Computed values

tetragonal FeIr2Zn (#123)
functional: DFT (LDA)
remark: not the ground state
density of states within about 0.2 eV of the Fermi level: 0.897 states/eV per atom
mean Fermi velocity: 3.777 10⁵ m/s
spin polarisation near the Fermi level: 14.93 %
largest spin moment on one atom: 1.429 μB

orthorhombic Ca2CoZn2 (#71), on the lattice of Ca2PdZn2
functional: DFT (r2SCAN)
density of states within about 0.2 eV of the Fermi level: 0.580 states/eV per atom
spin polarisation near the Fermi level: -10.14 %
largest spin moment on one atom: 1.595 μB